According to PET-OMAD-S (machine-learned potential), SbSc$_4$Te$_4$ [C2/m, no. 12] (-2% uniaxial strain along [001]) has an atomic volume of 26 Å³ per atom.
At the rev-vdW-DF2 level, F$_2$PdSSe$_5$ [P1, no. 1] (remark: doubtful) shows a hole eff. mass (directional harmonic avg.) of 0.761 m₀.